Simulation summary

H interstitial in an amorphous In-Hf mixed oxide (In:Hf = 5:1 by moles of metal), N = 155 atoms, sample 5 | HISS (remark: a learned potential made the glass; the activation energy is too high, to judge by measurements on In-Ga-Zn oxides) | minimax barrier for long-range diffusion starting at the lowest-energy site, charge state +1: 1.27 eV
interstitial H in amorphous SnO2, 156-atom sample no. 2 | HSE06 (relaxed in HSE06) (remark: a learned potential made the glass; the activation energy is too high, to judge by measurements on In-Ga-Zn oxides) | minimax barrier for long-range diffusion starting at the lowest-energy site, charge state +1: 1.62 eV